Calculated properties

compound  symmetry  system  method  remark  Hf-177 isotropic HFCC [MHz]  ¹⁷⁷Hf anisotropic hyperfine parameter b (A∥ = a + 2b) [MHz]
monoclinic HfO2  P21/c  Mg on Hf's site next to interstitial Cu, charge +2, spin 1/2, about C1 symmetry, nucleus: Hf with 7 O at 2.06 to 2.18 Å, 2.17 Å from the atom with the most spin  PBEsol on HSE06 geometries  hardly checked against measurements for such a metal; the isotropic part lacks core polarization  -13.5  -0.33